DFT results

r²SCAN run on orthorhombic CaReO4Cl·2H2O in Cmcm, No. 63, (001)-oriented surface, O-terminated, with CaReO2Cl beneath, from the bulk band edges finished: ionization energy = 7.45 eV